rock-salt RbCl in Fm3̄m, #225; DFT-PBEsol; mean electronic relative permittivity: 2.394; long-wavelength refractive index (mean over directions): 1.547; birefringence (extraordinary less ordinary index): 0.000 [measured: electronic permittivity 2.19, refractive index 1.48 (at 1550 nm)]
Zr2N2O in I4/mmm; DFT-PBE; mean electronic relative permittivity: 5.845; long-wavelength refractive index (mean over directions): 2.418
Sn₃S₂Se₄ in R3, #146, at 1 GPa; PBE+D3(BJ) (remark: doubtful); mean electronic relative permittivity: 12.22; long-wavelength refractive index (mean over directions): 3.496
tetragonal TiPbO₃ in P4mm, #99, -0.5% biaxial strain in the (001) plane; DFT-PBEsol; mean electronic relative permittivity: 6.214; long-wavelength refractive index (mean over directions): 2.493; birefringence (extraordinary less ordinary index): -0.056 [measured: unstrained TiPbO3 (P4mm): electronic permittivity 6.25; unstrained TiPbO3 (tetragonal, P4mm): refractive index 2.75 (at 589 nm)]
NaCl in Fm3̄m, #225, on the lattice of NaBr; DFT-PBEsol; mean electronic relative permittivity: 2.426; long-wavelength refractive index (mean over directions): 1.558; birefringence (extraordinary less ordinary index): 0.000 [measured: unstrained NaCl (Fm-3m): refractive index 1.54 (visible); unstrained NaCl (NaCl structure, Fm-3m): electronic permittivity 2.25 (square of refractive index)]
AuYO₂ in P6₃/mmc, #194, -1.5% biaxial strain in the (0001) plane; DFT (LDA); mean electronic relative permittivity: 5.664; long-wavelength refractive index (mean over directions): 2.380; birefringence (extraordinary less ordinary index): -0.100
CdCl₂ in R3̄m, #166; PBE+D3; mean electronic relative permittivity: 3.465; long-wavelength refractive index (mean over directions): 1.862; birefringence (extraordinary less ordinary index): -0.176 [measured: refractive index 1.85 (at 589 nm, middle principal value)]
VAg₃O₄ in C2/c, #15, -2.25% biaxial strain in the (001) plane, other dimensions held; DFT-PBEsol (remark: doubtful); mean electronic relative permittivity: 7.567; long-wavelength refractive index (mean over directions): 2.751